r2SCAN meta-GGA run on ZrO₂ with the monoclinic P21/c structure and dual cation substitution by Sr (3.12%) and Ta (6.25%), stress-free, one quasi-random Zr29Ta2SrO64 cell finished: average low-frequency dielectric constant at constant strain = 20.9, ε_min^S (static, smallest principal value) = 16.8, middle principal static relative permittivity at fixed strain = 22.1, maximum principal static dielectric constant, strain-clamped = 23.8
DFT (PBEsol) run on polar orthorhombic (Pca21) ZrO2 with La on 12.5% of the cation sites, Ge on 6.25% of the cation sites and compensating vacancies on 3.12% of the O sites, stress-free, one quasi-random Zr26La4Ge2O62 cell (remark: the polar phase is strongly distorted; a more distorted form of the stress-free polar phase is lower) finished: average low-frequency dielectric constant at constant strain = 28.3, static relative permittivity εr along the long axis a at constant strain = 24.1, ε22^S (static) = 29.4, κ along the polar axis c (static, fixed strain) = 31.3
r2SCAN meta-GGA run on monoclinic P21/c polymorph of ZrO₂ doped with lanthanum (12.5% of metal sites, each cation plane normal to the polar phase's b axis filled before the adjacent one is started) and compensated by oxygen vacancies (3.12% of oxygen sites), stress-free, Zr28La4O62 cell finished: average low-frequency dielectric constant at constant strain = 22.4, ε_min^S (static, smallest principal value) = 19.4, middle principal static relative permittivity at fixed strain = 23.1, maximum principal static dielectric constant, strain-clamped = 24.5
HSE06 hybrid DFT run on tetragonal (P42/nmc) ZrO2 with La on 3.12% of the cation sites and Nb on 3.12% of the cation sites, stress-free, one quasi-random Zr30LaNbO64 cell (remark: the same calculation in r2SCAN+rVV10 missed its lab check) finished: average low-frequency dielectric constant at constant strain = 54.1, ε_min^S (static, smallest principal value) = 19.3, middle principal static relative permittivity at fixed strain = 68.0, maximum principal static dielectric constant, strain-clamped = 74.8